First-principles data

r²SCAN+rVV10 run on PdB12S11O54 [P1] finished: theoretical density = 2.94 g/cc, E_coh per atom = 5.11 eV per atom
r²SCAN run on Sr24GaIr7O48 [P-1] finished: theoretical density = 6.29 g/cc, energy relative to the most stable decomposition products = 28 meV/atom, E_coh per atom = 5.19 eV per atom, electronic DOS g(EF) = 0.41 per eV per atom
r²SCAN run on Sr4CaAu2O8 [I4/mmm] finished: theoretical density = 6.90 g/cc, energy relative to the most stable decomposition products = 43 meV/atom, E_coh per atom = 4.75 eV per atom
r²SCAN run on MnFeAl4 [Cmmm] finished: theoretical density = 4.42 g/cc, energy relative to the most stable decomposition products = 65 meV/atom, E_coh per atom = 3.91 eV per atom, electronic DOS g(EF) = 0.29 per eV per atom
r²SCAN run on Li2MgIn [Fm-3m] finished: theoretical density = 3.42 g/cc, energy relative to the most stable decomposition products = 24 meV/atom, E_coh per atom = 2.09 eV per atom, electronic DOS g(EF) = 0.29 per eV per atom
r²SCAN run on Sc2InSn3 [I41/amd] finished: theoretical density = 6.68 g/cc, energy relative to the most stable decomposition products = -5 meV/atom, E_coh per atom = 3.86 eV per atom, electronic DOS g(EF) = 0.41 per eV per atom
r²SCAN run on Hg11Cd12FeO24 [C2/m] finished: theoretical density = 8.82 g/cc, energy relative to the most stable decomposition products = 47 meV/atom, E_coh per atom = 2.76 eV per atom
r²SCAN run on ThRh3As2 [C2/m] finished: theoretical density = 11.03 g/cc, energy relative to the most stable decomposition products = -22 meV/atom, E_coh per atom = 5.62 eV per atom, electronic DOS g(EF) = 0.52 per eV per atom
r²SCAN+rVV10 run on Tb(SeO3)I [Pnma] finished: theoretical density = 5.58 g/cc, energy relative to the most stable decomposition products = 54 meV/atom
r²SCAN+rVV10 run on C2O2N2Br2 [P2_1/c] finished: theoretical density = 2.97 g/cc, energy relative to the most stable decomposition products = 391 meV/atom, E_coh per atom = 4.35 eV per atom
r²SCAN+D4 run on Nb3Te2 [I4/mmm] finished: theoretical density = 7.78 g/cc, energy relative to the most stable decomposition products = 2 meV/atom, electronic DOS g(EF) = 0.51 per eV per atom
PBEsol run on C15 CaPt2 [Fd-3m] finished: theoretical density = 13.00 g/cc, energy relative to the most stable decomposition products = -113 meV/atom, electronic DOS g(EF) = 0.76 per eV per atom
r²SCAN+rVV10 run on PtIn7Se20 [P1] finished: theoretical density = 5.48 g/cc, energy relative to the most stable decomposition products = 96 meV/atom, E_coh per atom = 3.18 eV per atom
r²SCAN+rVV10 run on ordered Hg0.2Cd0.8Te [I-4m2] finished: theoretical density = 6.18 g/cc, energy relative to the most stable decomposition products = 2 meV/atom, E_coh per atom = 2.30 eV per atom
r²SCAN+rVV10 run on ThB12 (thorium dodecaboride) [Fm-3m] finished: theoretical density = 5.49 g/cc, energy relative to the most stable decomposition products = 22 meV/atom, E_coh per atom = 6.57 eV per atom, electronic DOS g(EF) = 0.12 per eV per atom
r²SCAN+rVV10 run on Mg4Sb2Te [I-42d] finished: theoretical density = 4.64 g/cc, energy relative to the most stable decomposition products = 105 meV/atom, E_coh per atom = 2.73 eV per atom